Computed values

Task: estimate the r²SCAN+rVV10 result for anti-K2NiF4-type Ca₄P₂O(001)/hexagonal MoS₂(0001).
Answer: work of separation W_sep 0.554 J m⁻², shortest interatomic distance across the interface 2.86 Å and interface dipole potential step ΔV -1.14 eV

Q: What does r²SCAN+rVV10 give for a bilayer with LaOBr on top of MoSTe?
A: The interlayer adhesion energy is 12.9 meV/Å^2, the interlayer spacing is 3.70 Å and the potential step due to the interface dipole is -0.0684 eV.